DFT results

When Ca2Pd3Sb4 (I4/mmm) is calculated with DFT-r2SCAN, the resistivity times mean free path along worst axis is 83.2 ×10⁻¹⁶ Ω m².
We ran r2SCAN+rVV10 shifted to the HSE06 gap on Cs3CeDy3Se8 (R-3m) (remark: 4f levels left out) and found that its theoretical onset above band gap is 0.35 eV, its onset of direct absorption at 10 per μm is 2.54 eV, its direct absorption at 589 nm is 0.24 per μm and its efficiency of an ideal solar cell 0.5 μm thick by direct absorption is 15.6 %.
We ran DFT-r2SCAN on BaLa2Ga6 (P6/mmm) and found that its electrons per atom (filled shells, Ga 4s) is 1.1, its band centre from the Fermi level (filled shells, Ga 4s) is -6.47 eV, its electrons per atom (filled shells, Ga 4p) is 2.4 and its band centre from the Fermi level (filled shells, Ga 4p) is -2.19 eV.
When 4H-ZnSe (P6_3mc) is calculated with DFT-r2SCAN, the electrons per atom (filled shells, Zn 3d) is 10, the band centre from the valence band top (filled shells, Zn 3d) is -6.42 eV, the electrons per atom (filled shells, Se 4p) is 5.2 and the band centre from the valence band top (filled shells, Se 4p) is -2.49 eV.
We ran DFT-r2SCAN on NaTmS2 (R-3m) and found that its mean electron mass is 0.54 m_e.
We ran r2SCAN+rVV10 on C14H12Cl2OS (P1) and found that its electrons per atom (filled shells, C 2p) is 2.8, its band centre from the valence band top (filled shells, C 2p) is -4.49 eV, its electrons per atom (filled shells, H 1s) is 0.7, its band centre from the valence band top (filled shells, H 1s) is -5.45 eV, its electrons per atom (filled shells, O 2p) is 4.8 and its band centre from the valence band top (filled shells, O 2p) is -2.77 eV.
We ran DFT-r2SCAN on GdB3O6 (C2/c) and found that its elastic constant (C44) is 96.5 GPa, its elastic constant (C55) is 97.2 GPa, its elastic constant (C66) is 40.4 GPa, its elastic constant (C15) is 40.4 GPa, its elastic constant (C25) is 27.5 GPa and its elastic constant (C35) is 43.1 GPa.
We ran r2SCAN+rVV10 on Ag2SiF7 (C2/c) and found that its elastic constant (C44) is 13.2 GPa, its elastic constant (C55) is 27.3 GPa, its elastic constant (C66) is 10.0 GPa, its elastic constant (C15) is 12.9 GPa, its elastic constant (C25) is -1.4 GPa and its elastic constant (C35) is -17.8 GPa.